HSE06 gives Ga2SiO5 (space group Pnnm) a calculated bandgap energy of 5.41 eV.
r2SCAN gives NbNiB (space group Cmcm) a calculated bandgap energy of 0.00 eV.